Calculated properties

At the G₀W₀@r2SCAN (with r2SCAN's spin-orbit coupling added) level, I2O5 (P2_1/c, monoclinic) shows a calculated min. direct gap (G0W0, incl. SOC) of 4.43 eV and a calculated minimum direct gap minus fundamental gap from G0W0 with spin-orbit coupling of 0.07 eV.